DFT results

- WSnSSe3 (Cm): r2SCAN+rVV10 mean distance from the W site to its 6 nearest neighbours 2.515 Å
- Sn2WS4Se2 (#12): r2SCAN+rVV10 mean distance from the W site to its 6 nearest neighbours 2.476 Å
- W4S2Te3Se3 (#6): r2SCAN+rVV10 mean distance from the W site to its 6 nearest neighbours 2.575 Å
- W2TaHfO8 (#12): r²SCAN mean distance from the W site to its 6 nearest neighbours 2.040 Å